Simulation summary

DFT-PBEsol predicts that Sc₆CP₂ (100) (P2₁/c) has a work function φ of 2.91 eV.
DFT-r2SCAN predicts that ErMn₂Si₂ (001) (I4/mmm) has a work function φ of 3.03 eV.
DFT-r2SCAN gives the (110) surface of Li2NiGa (F-43m) (no spin) a work function φ of 3.78 eV.
DFT-r2SCAN predicts that the (210) surface of B2 RuAl (Pm-3m) has a work function φ of 4.33 eV.
DFT-r2SCAN gives FeCo₄Ni₄ (211) (I4/mmm) a work function φ of 4.47 eV.
DFT-PBEsol gives CoGe₂ (111) (Cmce) (spin-restricted) a work function φ of 4.57 eV.
DFT-r2SCAN gives C15 LaMg₂ (311) (Fd-3m) a work function φ of 3.26 eV.
r2SCAN+rVV10 predicts that the (112) surface of Li4HgBi3 (P4/mmm) has a work function φ of 3.71 eV.
DFT-r2SCAN predicts that TaFeGe (210) (Pnma) has a work function φ of 4.59 eV.
DFT-r2SCAN predicts that bcc Cr (321) has a work function φ of 4.10 eV. As measured, Cr (Im-3m) has a work function of 4.45 eV (mean of literature values, surface cleanliness less certain).
DFT-r2SCAN predicts that the (21-30) surface of LuCo3Be2 (P6/mmm) has a work function φ of 3.70 eV.
DFT-r2SCAN gives Zr₄BN (010) (Cmmm) a work function φ of 3.03 eV.
DFT-r2SCAN gives RbSc₃Se₄ (0001) (P6₃/mmc) a work function φ of 2.08 eV.
DFT-r2SCAN predicts that 9R Li (0001) has a work function φ of 3.25 eV. In the lab, Li (phase not stated) shows a work function of 2.9 eV (relatively uncertain value, field emission).
DFT-r2SCAN predicts that MoNi₈ (301) (I4/mmm) has a work function φ of 5.04 eV.
r2SCAN+rVV10 gives La₃BiO (211) (Pm-3m) a work function φ of 3.02 eV.
DFT-r2SCAN gives BaSr₂Au₂ (101) (P2₁/m) a work function φ of 2.58 eV.
DFT-r2SCAN gives the (100) surface of Ti4CO (I-4m2) a work function φ of 3.35 eV.
DFT-PBEsol gives Y₂Zr₂N₃ (01-18) (R-3m) a work function φ of 2.68 eV.
DFT-r2SCAN predicts that ZrGe (211) (Pm-3m) has a work function φ of 3.92 eV.
DFT-r2SCAN predicts that Y₃PdAl₃Si₂ (10-10) (P-62m) has a work function φ of 2.87 eV.
DFT-r2SCAN predicts that Mn₃Fe (311) (P4/mmm) has a work function φ of 4.05 eV.
DFT-r2SCAN predicts that Ti₄WIr₃ (104) (I4/mmm) has a work function φ of 3.90 eV.
DFT-r2SCAN gives the (101) surface of D022-TiGa3 (I4/mmm) a work function φ of 4.52 eV.